DFT results

Q: What does r²SCAN give for GaRu3Y2 [R-3m]?
A: The principal component of the electric field gradient at the yttrium site is -1.24 ×10²¹ V/m², the asymmetry parameter of the electric field gradient at Y is 0.00, the principal component of the electric field gradient at the ruthenium site is -6.11 ×10²¹ V/m², the asymmetry parameter of the electric field gradient at Ru is 0.92, the magnitude of the Ru quadrupole coupling constant is 68.0 MHz and the highest NQR transition frequency for Ru is 18.2 MHz.